1. tetragonal In2CoSc3 (#123): DFT (PBEsol) V/N 19.3 Å³ per atom
2. monoclinic Zn8Ca3Sr (#8), V_Zn^× defect (site 2 of 4), 36-atom cell, from the pure elements: r2SCAN+SOC (remark: doubtful: it includes the strain energy of another functional's geometry) formation energy E_f 1.23 eV
3. tetragonal Au2Nb3 (#139), (110) surface plane, 4.8 Å film: hybrid DFT (HSE06) (remark: doubtful: it includes the strain energy of another functional's geometry) surface energy per unit area 1.74 J m-2
4. LaCoBN (P4/nmm), (100) surface, 5.5 Å film: PBEsol+DMFT largest screened d-shell local moment in the paramagnetic phase 0.210 μ_B, largest unscreened (instantaneous) d-shell local moment 1.433 μ_B, quasiparticle mass renormalization 1.323